Within r2SCAN+SOC, a neutral Hf vacancy (6-fold site) in Hf10PtSb5 (C2) (32-atom cell) is found to have a density of states within about 0.4 eV of the Fermi energy of 0.650 states/eV per atom.
Within BEEF-vdW, a Zn atom occupying an Au lattice site (Zn_Au) in Pd2AuGa2 (P4/mbm) (1 out of 6) (remark: doubtful) is found to have a density of states within about 0.4 eV of the Fermi energy of 0.271 states/eV per atom.
A Ge atom occupying a Ga lattice site (Ge_Ga) (5-fold site) in SrPtCuGa2 (Cmme) (1 out of 12) was studied in BEEF-vdW, where its density of states within about 0.4 eV of the Fermi energy equals 0.469 states/eV per atom.
A Nb atom occupying a Zr lattice site (Nb_Zr) (site 3 of 3) in Hf2Zr6CN7 (P-1) (1 out of 12) was studied in r2SCAN meta-GGA, where its density of states within about 0.4 eV of the Fermi energy equals 0.298 states/eV per atom.